First-principles data

We ran DFT (r2SCAN) on a platinum vacancy (V(Pt)) in Pt₂Al₃ (#164) (remark: not checked against measurements) and found that its migration volume in the basal plane is 4.9 Å^3, its in-plane attempt frequency ν* (Vineyard), basal plane is 3.5 THz and its unstable-mode frequency (magnitude) at the saddle point for a jump in the ab plane is 1.8 THz.

We ran DFT (r2SCAN) on Pt vacancy in PtAl2 (Fm-3m) (remark: not checked against measurements; a lower path may exist) and found that its migration volume is 6.0 Å^3, its Vineyard attempt frequency is 2.4 THz and its imaginary mode frequency at the transition state (absolute value) is 2.4 THz.

We ran DFT (r2SCAN) on a native silicon interstitial (Siᵢ) in TiSi (#62) (remark: not checked against measurements) and found that its ΔVm (c axis) is 5.2 Å^3, its harmonic TST attempt frequency (Vineyard) for hops along c is 15 THz and its magnitude of the imaginary frequency at the saddle point along c is 3.9 THz.

We ran DFT (r2SCAN) on a lutetium vacancy (V(Lu)) in LuSi (#63) (remark: not checked against measurements) and found that its pressure derivative of the migration enthalpy, ∂Hm/∂p, for hops along b is 11.5 Å^3, its Vineyard attempt frequency along b is 14 THz and its magnitude of the imaginary frequency at the saddle point along b is 2.5 THz.

We ran DFT (r2SCAN) on interstitial Al in Al2Sc (Fd-3m) (remark: not checked against measurements; a lower path may exist) and found that its migration volume is 1.2 Å^3, its Vineyard attempt frequency is 4.2 THz and its imaginary mode frequency at the transition state (absolute value) is 1.0 THz.

When an aluminum vacancy (V(Al)) in PtAl (#198) is calculated with DFT (r2SCAN) (remark: not checked against measurements), the migration volume is 4.4 Å^3, the Vineyard attempt frequency is 3.3 THz and the imaginary mode frequency at the transition state (absolute value) is 3.1 THz.

We ran DFT (r2SCAN) on Re on Al's site paired with one Al vacancy in Re2Al (I4/mmm) (remark: not checked against measurements; uses lower magnetic states in which it wasn't relaxed) and found that its ΔVm (c axis) is 6.0 Å^3 and its magnitude of the imaginary frequency at the saddle point along c is 3.1 THz.

When V_Al–V_Ir complex in Al₃Ir (#194) is calculated with DFT (r2SCAN) (remark: not checked against measurements; a lower path may exist; the crystal distorts easily, so it may depend on the cell), the migration volume in the basal plane is 7.7 Å^3, the in-plane attempt frequency ν* (Vineyard), basal plane is 11 THz and the unstable-mode frequency (magnitude) at the saddle point for a jump in the ab plane is 1.8 THz.

We ran DFT (r2SCAN) on the vacancy (V(Ru)) in Ru (#194) (remark: not checked against measurements) and found that its migration volume in the basal plane is 2.6 Å^3, its in-plane attempt frequency ν* (Vineyard), basal plane is 32 THz and its unstable-mode frequency (magnitude) at the saddle point for a jump in the ab plane is 4.6 THz.

We ran DFT (r2SCAN) on a silicon vacancy (V(Si)) in Hf₂Si (#140) (remark: not checked against measurements; a lower path may exist) and found that its migration volume in the basal plane is 19.9 Å^3, its in-plane attempt frequency ν* (Vineyard), basal plane is 39 THz and its unstable-mode frequency (magnitude) at the saddle point for a jump in the ab plane is 1.6 THz.

When a silicon vacancy (V(Si)) in IrSi (#62) is calculated with DFT (r2SCAN) (remark: not checked against measurements; the perfect crystal would probably distort at 0 K; a lower path may exist; the crystal distorts easily, so it may depend on the cell), the ΔVm (c axis) is 3.1 Å^3 and the magnitude of the imaginary frequency at the saddle point along c is 2.3 THz.

When Al on Cu's site paired with one Cu vacancy in CuAl (C2/m) (cell with β = 125°) is calculated with DFT (r2SCAN) (remark: not checked against measurements; a lower path may exist; the path runs obliquely to this direction), the ΔVm (c axis) is 2.5 Å^3, the harmonic TST attempt frequency (Vineyard) for hops along c is 27 THz and the magnitude of the imaginary frequency at the saddle point along c is 3.3 THz.

We ran DFT (r2SCAN) on a lithium vacancy (V(Li)) in LiAl (#227) (remark: not checked against measurements) and found that its migration volume is 3.4 Å^3, its Vineyard attempt frequency is 2.6 THz and its imaginary mode frequency at the transition state (absolute value) is 3.1 THz.

We ran DFT (r2SCAN) on V_Hf–V_Al complex in HfAl (#63) (remark: not checked against measurements; a lower path may exist) and found that its migration volume for diffusion along [100] is -2.9 Å^3, its effective attempt frequency ν* from the Vineyard formula, a direction is 74 THz and its imaginary mode frequency at the transition state (absolute value), hop along a is 2.8 THz.

When Pd–vacancy pair on the Si sublattice in Pd₂Si (#189) is calculated with DFT (r2SCAN) (remark: not checked against measurements; a lower path may exist; may not be converged with the cell's size; the crystal distorts easily, so it may depend on the cell), the migration volume in the basal plane is 9.2 Å^3 and the unstable-mode frequency (magnitude) at the saddle point for a jump in the ab plane is 2.0 THz.

When a native nickel interstitial (Niᵢ) in NiSi₂ (#225) is calculated with DFT (r2SCAN) (remark: not checked against measurements), the migration volume is 5.3 Å^3 and the imaginary mode frequency at the transition state (absolute value) is 2.1 THz.

We ran DFT (r2SCAN) on Al–vacancy pair on the Ca sublattice in Al₂Ca (#227) (remark: not checked against measurements) and found that its migration volume is 5.1 Å^3, its Vineyard attempt frequency is 1.6 THz and its imaginary mode frequency at the transition state (absolute value) is 2.1 THz.

We ran DFT (r2SCAN) on Hf-Si divacancy in HfSi2 (Cmcm) (remark: not checked against measurements; a lower path may exist) and found that its migration volume for diffusion along [100] is 1.9 Å^3, its effective attempt frequency ν* from the Vineyard formula, a direction is 35 THz and its imaginary mode frequency at the transition state (absolute value), hop along a is 2.4 THz.

We ran DFT (r2SCAN) on V_Cu–V_Al complex in Cu₃Al (#59) (with the a axis shorter than b) (remark: not checked against measurements; its lowest form is 2 × Cu vacancy plus Cu on Al's site; a lower path may exist) and found that its ΔVm (c axis) is 2.9 Å^3, its harmonic TST attempt frequency (Vineyard) for hops along c is 9.7 THz and its magnitude of the imaginary frequency at the saddle point along c is 3.6 THz.

We ran DFT (r2SCAN) on Si vacancy in Ni3Si (Pm-3m) (remark: not checked against measurements; uses lower magnetic states in which it wasn't relaxed) and found that its migration volume is 3.3 Å^3, its Vineyard attempt frequency is 130 THz and its imaginary mode frequency at the transition state (absolute value) is 3.8 THz.

When V_Al–V_Nb complex in Al₃Nb (#139) (D022 structure) is calculated with DFT (r2SCAN) (remark: not checked against measurements; a lower path may exist; uses lower magnetic states in which it wasn't relaxed), the migration volume in the basal plane is 2.2 Å^3, the in-plane attempt frequency ν* (Vineyard), basal plane is 79 THz and the unstable-mode frequency (magnitude) at the saddle point for a jump in the ab plane is 2.9 THz.

We ran DFT (r2SCAN) on a native silicon interstitial (Siᵢ) in Rh₂Si (#62) (remark: not checked against measurements) and found that its ΔVm (c axis) is 0.3 Å^3, its harmonic TST attempt frequency (Vineyard) for hops along c is 11 THz and its magnitude of the imaginary frequency at the saddle point along c is 2.1 THz.

We ran DFT (r2SCAN) on a native vanadium interstitial in VSi₂ (#180) (remark: not checked against measurements; a lower path may exist) and found that its migration volume in the basal plane is 0.3 Å^3, its in-plane attempt frequency ν* (Vineyard), basal plane is 14 THz and its unstable-mode frequency (magnitude) at the saddle point for a jump in the ab plane is 5.7 THz.

When Al–vacancy pair on the Mo sublattice in Al₈Mo₃ (#12) (cell with β = 101°) is calculated with DFT (r2SCAN) (remark: not checked against measurements; a lower path may exist; uses lower magnetic states in which it wasn't relaxed; the path runs obliquely to this direction), the ΔVm (c axis) is 6.9 Å^3 and the magnitude of the imaginary frequency at the saddle point along c is 4.8 THz.